Computed values

[r²SCAN] GaP, Ga-site Be, global-minimum configuration found for each charge state (remark: not checked against measurements): Ω_rel for q = -1 with EF at the valence-band maximum = -11.3 Å3, relaxation volume of the defect with charge -1, electron chemical potential at the CBM = -8.2 Å3, formation energy shift per percent of tensile biaxial (001) strain, q = -1, at EF = EV = 71 meV/%, formation energy strain slope, uniaxial tension ∥ [110], q = -1, EF − E_VBM = 0 = 35 meV/%
[rev-vdW-DF2//r²SCAN+rVV10] (0001) face of β-Si3N4 bearing 6.0 NH2 and 6.0 NH per 100 Å², reaction N-H* + SiMe2(OMe)2 → N-SiMe2(OMe)* + MeOH (first ligand exchange), periodic cell with a 1.50 nm² cross section (remark: r2SCAN+rVV10 missed its lab check on barriers; a higher saddle may lie on the way): activation energy Ea measured from the adsorbed state = 1.11 eV, TS energy relative to isolated reactants = 0.58 eV, reverse barrier from the adsorbed products = 0.87 eV, overall barrier Eb (biggest climb from any state to a downstream state, up to and including desorption) = 1.11 eV
[ωB97M-V//r²SCAN+rVV10] amorphous AlOF, ligand transfer F* + BBr3 → Br* + BFBr2, which hands Br to a top Al atom (originally bonded to 4 F and 2 O), 1.39 nm² cell (remark: not checked against measurements; includes a rearrangement after desorption; one site of one small amorphous model; the starting site has a lower form): E_des(product) = -0.32 eV
[r²SCAN] diamond cubic Si (Fd-3m), Al on Si's site next to interstitial Li, charge 0, C3v symmetry, local vibrational mode: the only one, shared by the defect's Al and Li: angle between ⟨111⟩ and the displacement of the defect Al atom = 1 deg
[RPBE] Cl substituting for Cu at the (211) twin boundary in θ-CuAl2, 1 solute atom per 0.74 nm² (remark: not checked against measurements; may depend strongly on the coverage; the solute relaxes over 1 Å off that site): segregation energy from its most stable form, off the lattice sites beside an empty Cu site, in bulk CuAl2 (negative if bound) (most stable site) = -0.67 eV
[ωB97M-V/C-PCM//B3LYP-D4] H3PO4-induced splitting of In(OH)2(H2O)-NH2 (InN model cluster) at its In–N bond under aqueous conditions, microsolvated by 3 extra waters, 1 mol/L etchant, metal binds the entering ligand first (remark: this method missed its lab check; the change with temperature is unreliable; the metal has fewer neighbors than in many solids, so may react far more easily than its film; the metal may hold too few waters; ωB97M-V's barriers on metals are below measured ones): log10 k (Eyring, per bond, k in s⁻¹, 80 °C, 1 M etchant) = 4.8, log10 k (Eyring, per bond, k in s⁻¹, 160 °C, 1 M etchant) = 6.5
[optB86b-vdW on r²SCAN geometries] Ni2Si (Pnma), Bi migration by the vacancy mechanism, starting from Bi on Ni's site and a vacancy of Ni, whose lowest pair has Bi moved to Si's site, axes b < a < c (remark: not checked against measurements; the host rearranges differently round the pair and the lone vacancy): binding energy of the solute–vacancy pair (positive values mean binding) = 1.21 eV
[GGA-PBEsol] orthorhombic TiSi2 (Fddd), random substitution of titanium by cobalt, 2.9 defects per 100 lattice sites, i.e. 9% of the Ti sublattice: smallest nearest-neighbour separation between cobalt atoms = 3.33 Å, minimum interatomic distance r_min for Co-Ti pairs = 3.09 Å, minimum interatomic distance r_min for Co-Si pairs = 2.37 Å, smallest nearest-neighbour separation between titanium atoms = 3.08 Å, minimum interatomic distance r_min for Ti-Si pairs = 2.48 Å, smallest nearest-neighbour separation between silicon atoms = 2.45 Å
[r²SCAN molecular dynamics] α-quartz SiO2(0001) with 9.7 geminal silanols per nm², after adding 5.6 HCl per nm², one impact of a neutral 25 eV Ar atom, incidence normal to the surface, impact site 0.1 Å from the uppermost Si atom, passing 1.22 Å from Cl sitting 0.6 Å above the top and 0.10 Å from Si sitting 1.1 Å below the top, target at 0 K, taken at the strongest force on the projectile (remark: the total energy wasn't well conserved; one trajectory, not a mean): projectile kinetic energy Ek = 14.71 eV
[r²SCAN] amorphous In-Ga-O with In:Ga = 3:1, O atom (bonded to 2 In and 1 Ga; 2.85 Å from the defect) at an O vacancy (charge 0; the missing O was bonded to 2 In and 1 Ga; nearest metals In at 1.9 Å, In at 2.1 Å, Ga at 2.1 Å, In at 3.4 Å and In at 3.5 Å) (remark: such values missed their lab check; a learned potential made the glass; it may ionize in a larger cell): ¹⁷O quadrupolar coupling constant C_Q = 5.85 MHz, ηQ = 0.56
[RPBE + dilute-defect thermodynamics] MoSi2 (I4/mmm), Si on Mo's site (remark: not checked against measurements; may not be converged with the cell's size): E_f^eff (300 °C, stoichiometric) = 3.62 eV, effective defect formation energy E_f,eff from the local Arrhenius slope of concentration at 300 °C, off-stoichiometric with 0.2 at.% excess Mo = 8.47 eV, effective defect formation energy E_f,eff from the local Arrhenius slope of concentration at 300 °C, off-stoichiometric with 0.2 at.% excess Si = 0.45 eV
[RPBE//r²SCAN+rVV10] bare SnO2 rutile (110), etch step *SnF + HF(g) → *SnF-F + H (on 1 O) (HF splitting its H-F bond; once the site has reacted with 1 HF), periodic slab with a lateral area of 1.29 nm² (remark: not checked against measurements; sensitive to the slab's thickness): initial-state adsorption energy Ead (negative for binding) = -0.55 eV, reaction energy ΔEr (product relative to isolated reactants) = -0.05 eV
[r²SCAN on HSE06 geometries] AlN, Al-site Mg paired with Al-site Li, charge 0, spin 3/2, about Cs symmetry, nucleus: Al with 4 N at 1.87 to 1.89 Å, 5.0 Å from the atom with the most spin, mean of 2 alike (remark: the isotropic part lacks core polarization): ²⁷Al isotropic hyperfine coupling constant = -9.06 MHz, b(²⁷Al) = (A∥ − A_iso)/2 = 0.32 MHz
[optB88-vdW on rev-vdW-DF2 geometries] bare Cu(100), ordered monolayer of the carboxylic acid C13H23F3O2 (R-COOH → RCOO* + ½ H2, R = 12,12,12-trifluorododecyl), 4.51 molecules per nm², 2 per cell (remark: this kind of calculation missed its lab check; such changes were mostly too negative; noisy by about 0.05 eV): coating-induced work function change = 0.57 eV
[LDA] perovskite-phase BaTiO3 with 1 magnesium and 1 tungsten co-substituted for titanium in every 8 formula units, zero-stress geometry with Cm symmetry, lowest-energy atomic arrangement found, axes chosen so that apc ≤ bpc ≤ cpc (remark: the same calculation in PBEsol on the r2SCAN+rVV10 structure missed its lab check): electronic contribution to the permittivity along a = 5.91, clamped-ion permittivity along the b axis = 5.91, clamped-ion dielectric constant in the c direction = 5.88
[CCSD(T)//ωB97X-D3(BJ)] gas-phase ligand-exchange reaction VCl4 + AlH(CH3)2 → VHCl3 + Al(CH3)2Cl (remark: not checked against measurements): ΔHr(T = 298 K) = -41.4 kJ mol⁻¹